{"compound": "PtCdIn", "space_group": "#216", "method": "r2SCAN, from the optical spectrum", "plasma energy of the free electrons [eV]": 7.74}
{"compound": "BaNi2Zn3Al6", "space_group": "#191", "method": "DFT (PBEsol)", "density [g/cm³]": 4.90, "states at Fermi level [per eV per atom]": 0.27}